LiScAl<sub>2</sub> (F-43m)
functional: PBE
theoretical density: 2.56 g/cm^3
E<sub>coh</sub>: 3.34 eV atom⁻¹
DOS(E<sub>F</sub>): 0.37 per eV per atom